Computed values

With HSE12s, we obtain for GeNb3C3Sn (Pmm2) a density of states within about 0.2 eV of the Fermi level of 0.384 states/eV per atom.